DFT results

the reaction NH2* → NH* + H* on Ru(0001) was studied in harmonic transition-state theory on optB88-vdW//rev-vdW-DF2 (remark: the same calculation in rev-vdW-DF2 missed its lab check on barriers), where its log10(k_f/s⁻¹) at 200 °C equals 6.5, its log10(k_f/s⁻¹) at 300 °C equals 7.7, its log10(k_f/s⁻¹) at 400 °C equals 8.5 and its log10 k_b (s⁻¹ per site, unit coverages) at 300 °C equals 1.4.